DFT results

compound  space group  system  method  mean Hubbard parameter U from linear-response calculations [eV]  linear-response inter-site V averaged over the ligands [eV]  d character of the VBM (PBEsol+U+V) [%]
monoclinic perovskite BiMnO3  C2/c  element: Mn  PBEsol+U+V  7.53  1.05  20
Sr2CrVO6  Fm-3m  element: Cr  PBEsol+U+V  6.81  1.48  8
RbAgMn3Se4  P2  element: Mn  PBEsol+U+V  5.25  0.16  21
BaFe2O4  P6322  element: Fe  PBEsol+U+V  6.35  1.55  13
NiGaF6  R-3  element: Ni  PBEsol+U+V  7.15  1.31  4
Co2Mn3F10  C2/m  element: Mn  PBEsol+U+V  5.51  0.91  51
CoFeF6  P21/c  element: Co  PBEsol+U+V  6.74  1.41  17
MnCrCl6  C2  element: Mn  PBEsol+U+V  6.55  0.38  9
MgV3O6  P1  element: V  PBEsol+U+V  6.26  1.18  48
Ba2NiTaO6  R-3m  element: Ni  PBEsol+U+V  8.97  1.16  2
rhombohedral LaFeO3  -  element: Fe  PBEsol+U+V  6.21  0.96  12
VTcCl6  P312  element: Tc  PBEsol+U+V  3.50  0.24  50
Na2FeO3  C2  element: Fe  PBEsol+U+V  6.93  1.21  11
Cr2O3  R-3c  element: Cr  PBEsol+U+V  6.56  1.07  20
WCl3  R-3  element: W  PBEsol+U+V  3.12  0.21  60
Fe2VO4  Imma  element: V  PBEsol+U+V  6.00  1.06  35
K2MnF5  P4/mmm  element: Mn  PBEsol+U+V  5.30  1.32  47
PdRuF6  R-3  element: Ru  PBEsol+U+V  4.80  1.14  51
Mn2O3  C2/c  element: Mn  PBEsol+U+V  7.50  1.09  22
YFe2AsF4  C2/m  element: Fe  PBEsol+U+V  6.36  0.66  42
LiVCl3  P6322  element: V  PBEsol+U+V  5.15  0.16  60
SrCuO2  Cmcm  element: Cu  PBEsol+U+V  9.63  1.09  13
Pb2FeTaO6  Amm2  element: Fe  PBEsol+U+V  6.14  0.94  5
scheelite-type CaMoO4  I41/a  element: Mo  PBEsol+U+V  3.72  1.34  0.0